Simulation summary

Task: estimate the harmonic transition-state theory on rev-vdW-DF2 result for the reaction CH4* → CH3* + H* on Rh(111) precovered with 7.9 CH3 per nm² (1.01 nm² cell) (remark: this method missed its lab check on clean surfaces' barriers; the barrier may be too high, as the path starts above the reactants' lowest state; the layer rearranges into a higher form than its reference, and a lower one may exist; the search may have missed a lower arrangement of the layer).
Answer: log10 of the forward rate constant in s⁻¹ (200 °C) -6.0, log10 of the forward rate constant in s⁻¹ (300 °C) -3.3, log10 of the forward rate constant in s⁻¹ (400 °C) -1.4 and log10 of the reaction probability per collision from the gas (300 °C, if the layer doesn't block it) -14.9

Task: estimate the harmonic transition-state theory on optB88-vdW//rev-vdW-DF2 result for the reaction COOH* → COH* + O* on Ru(10-11) (remark: the same calculation in rev-vdW-DF2 missed its lab check on barriers).
Answer: log10 of the forward rate constant in s⁻¹ (200 °C) 6.3, log10 of the forward rate constant in s⁻¹ (300 °C) 7.5, log10 of the forward rate constant in s⁻¹ (400 °C) 8.3 and log10 of the backward rate constant in s⁻¹ (300 °C, per site at unit coverages) -1.7

Task: estimate the harmonic transition-state theory on r²SCAN+rVV10//rev-vdW-DF2 result for Mo(CH3)Br3(a) → MoBr3(a) + CH3(a) on the molybdenum (110) surface (remark: the same calculation in rev-vdW-DF2 missed its lab check on barriers; the path may rise further; only an estimate, as no saddle converged; a reactant or product has no intact minimum; further bonds break past the saddle).
Answer: log10 of the forward rate constant in s⁻¹ (200 °C) 12.0, log10 of the forward rate constant in s⁻¹ (300 °C) 12.0 and log10 of the forward rate constant in s⁻¹ (400 °C) 12.1

Task: estimate the harmonic transition-state theory on r²SCAN+rVV10//rev-vdW-DF2 result for the reaction Ir(cod)(Cp)* + H* → Ir(cod)* + CpH* on Ir(211) (cod: 1,5-cyclooctadiene) (remark: the same calculation in rev-vdW-DF2 missed its lab check on barriers; the path may rise further; only an estimate, as no saddle converged).
Answer: log10 of the forward rate constant in s⁻¹ (200 °C, per site at unit coverages) 0.1, log10 of the forward rate constant in s⁻¹ (300 °C, per site at unit coverages) 2.3, log10 of the forward rate constant in s⁻¹ (400 °C, per site at unit coverages) 3.8 and log10 of the backward rate constant in s⁻¹ (300 °C, per site at unit coverages) -28.8